Compound & Space group & System & Functional & Remark & Result \\
\hline
amorphous In-Ga-Zn oxide (In:Ga:Zn = 1:3:2) & - & O atom (neighbours Ga at 1.87 Å (which has 4 O), Ga at 2.05 Å (3 O), In at 2.23 Å (6 O), In at 2.23 Å (6 O); 3.35 Å from the defect) at an O vacancy holding one H (charge -1; as H on metal; the missing O was bonded to 2 Ga and 1 Zn; nearest metals Ga at 1.6 Å, Zn at 1.7 Å, Ga at 1.9 Å, Ga at 2.9 Å and Zn at 3.4 Å) & HSE06 ΔSCF on r²SCAN geometries & not checked against measurements; a learned potential made the glass; it may ionize in a larger cell; metals trap two of the electrons, and in HSE06 such forms are almost never as stable as charge +1; without the cell's charged background, about 0.2 eV higher per unit of positive charge & core-level O 1s binding-energy shift (relative to its element's mean in the defect-free film) -0.38 eV \\
hydroxylated (0001) surface of wurtzite ZnO with 5.6 bridging OH groups per nm² & - & O atom (in C2H3O2; bonded to C, and to Zn of the surface; one of 2 alike) of the adsorbed product of the step OH* + AcOH → OAc* + H2O, areal coverage of 0.92 per square nanometer & r²SCAN ΔSCF on r²SCAN+rVV10 geometries & not checked against measurements; the slab has an unscreened polarization field; the product may have lower forms & core-level O 1s binding-energy shift (relative to O bonded to C in gaseous AcOH) -3.11 eV; initial-state part of the O 1s shift (relative to O bonded to C in gaseous AcOH) -1.21 eV; final-state (screening) part of the O 1s shift (relative to O bonded to C in gaseous AcOH) -1.90 eV \\
hydroxylated hexagonal La$_2$O$_3$(0001) (10.0 OH/nm²) & - & O atom (in C4H13N2OZr; bonded to H and Zr; accepting an H bond from O) of the adsorbed product of the step O-Zr(NMe2)3* + H2O → O-Zr(NMe2)2(OH)* + HNMe2 (earlier: Zr(NMe2)4 binds at O-H and loses NMe2 as HNMe2), areal coverage of 0.83 per square nanometer & r²SCAN ΔSCF on r²SCAN+rVV10 geometries & not checked against measurements; one of several forms of this termination; the surface is metastable, as it has a lower form; the product may have lower forms; a little less sure, as it converged slowly & core-level O 1s binding-energy shift (relative to O bonded to 2 H in gaseous H2O) -5.61 eV; final-state (screening) part of the O 1s shift (relative to O bonded to 2 H in gaseous H2O) -3.04 eV \\
bare Cu(111) & - & O atom (bonded to C and Al) of intact adsorbed Al(OMe)3, coverage 1.14 per nm² & r²SCAN ΔSCF on r²SCAN+rVV10 geometries & not checked against measurements & core-level O 1s binding-energy shift (relative to O bonded to C and Al in gaseous Al(OMe)3, after adding the adsorbate-free surface's work function) -1.91 eV; initial-state part of the O 1s shift (relative to O bonded to C and Al in gaseous Al(OMe)3, after adding the adsorbate-free surface's work function) 0.21 eV; final-state (screening) part of the O 1s shift (relative to O bonded to C and Al in gaseous Al(OMe)3, after adding the adsorbate-free surface's work function) -2.12 eV \\
SiO$_2$ on (001) silicon & - & O atom (bonded to 1 C at 1.42 Å and 1 Si at 1.61 Å with an angle of 121°; bonded to the added C; 3.9 Å into the amorphous SiO2 from the interface) at an O dangling bond (backed by one Si) with added CH3 (charge 0; 4.8 Å into the amorphous SiO2 from the interface) in a stack & HSE06 ΔSCF & atoms' shifts narrowly missed their lab check; one small model of the interface & core-level O 1s binding-energy shift (relative to the mean line inside the amorphous SiO2 without the defect) -0.29 eV \\
bare Mo(110) & - & O atom (bonded to C, and to 2 Mo of the surface; one of 2 alike) of intact adsorbed Co(CO)3(NO), coverage 0.89 per nm² & r²SCAN ΔSCF on r²SCAN+rVV10 geometries & not checked against measurements & core-level O 1s binding-energy shift (relative to O bonded to C in gaseous Co(CO)3(NO), after adding the adsorbate-free surface's work function) -4.14 eV; initial-state part of the O 1s shift (relative to O bonded to C in gaseous Co(CO)3(NO), after adding the adsorbate-free surface's work function) -0.74 eV; final-state (screening) part of the O 1s shift (relative to O bonded to C in gaseous Co(CO)3(NO), after adding the adsorbate-free surface's work function) -3.40 eV \\
hafnium zirconate (HfZrO$_4$) & Pc & tantalum on the hafnium site neighboring a missing oxygen atom, polar orthorhombic phase, Hf and Zr in alternate (001) planes, charge -3, on the O site with 2 Zr at 2.04 to 2.16 Å and 1 Hf at 2.13 Å, atom: O with 1 Ta at 2.07 Å, 1 Zr at 2.08 Å and 1 Hf at 2.11 Å, 2.1 Å from the defect & PBEsol ΔSCF on r²SCAN geometries & such values missed their lab check & core-level O 1s binding-energy shift (relative to the same site in the perfect crystal) -0.50 eV; core-level O 1s binding-energy shift (relative to the mean over O's sites in the perfect crystal) -0.73 eV \\
SiO2 on the polar faces of 4H-SiC & - & O atom (bonded to 2 Si at 1.59 to 1.60 Å with an angle of 133°; 3.0 Å from the defect's centre; 1.8 Å into the amorphous SiO2 from the interface at the C face (000-1) of 4H-SiC) at a C dangling bond (backed by three Si) with added F (charge 0; 0.2 Å into the 4H-SiC from the interface at the C face (000-1) of 4H-SiC) in a stack & HSE06 ΔSCF & atoms' shifts narrowly missed their lab check; one small model of the interface & core-level O 1s binding-energy shift (relative to the mean line inside the amorphous SiO2 without the defect) -0.71 eV \\
indium monophosphide (InP) & - & oxygen on the phosphorus site neighboring a phosphorus-on-indium antisite, charge +1, atom: O with 3 In at 2.17 Å, part of the defect & HSE06 ΔSCF on r²SCAN geometries & such values missed their lab check; one k-point can split like atoms by about 0.3 eV & core-level O 1s binding-energy shift (relative to O on P's site at charge +1) -0.77 eV \\
beta-gallium sesquioxide & C2/m & lithium on the gallium site neighboring titanium on the gallium site, charge -1, on the Ga site with 6 O at 1.94 to 2.07 Å, atom: O with 1 Ti at 1.79 Å, 1 Ga at 1.84 Å and 1 Li at 2.21 Å, 1.8 Å from the defect & r²SCAN ΔSCF & such values missed their lab check & core-level O 1s binding-energy shift (relative to the same site in the perfect crystal) -0.44 eV; core-level O 1s binding-energy shift (relative to the mean over O's sites in the perfect crystal) -0.66 eV; initial-state part of the O 1s shift (relative to the same site in the perfect crystal) -0.13 eV; final-state (screening) part of the O 1s shift (relative to the same site in the perfect crystal) -0.31 eV \\
bare ($\bar{1}$11) surface of monoclinic ZrO$_2$ & - & O atom (in C3H5O2; bonded to C, and to Zr of the surface; one of 2 alike) of reacted EtCOOH (split into C3H5O2 (on Zr) and H (on O)), areal coverage of 0.75 per square nanometer & PBEsol ΔSCF on r²SCAN+rVV10 geometries & not checked against measurements; other products may be lower & core-level O 1s binding-energy shift (relative to O bonded to C in gaseous EtCOOH) -1.15 eV \\
monoclinic HfO2(001) on amorphous SiO2 & - & O atom (bonded to 2 Si at 1.60 to 1.64 Å with an angle of 133°; 5.9 Å from the defect's centre; 2.5 Å into the amorphous SiO2 from the interface) at an O vacancy (charge 0; 3.4 Å into the amorphous SiO2 from the interface) in a stack & r²SCAN ΔSCF on HSE06 geometries & atoms' shifts narrowly missed their lab check; one small model of the interface; includes this model's interface dipole & core-level O 1s binding-energy shift (relative to the mean line inside the monoclinic HfO2 without the defect) 1.49 eV \\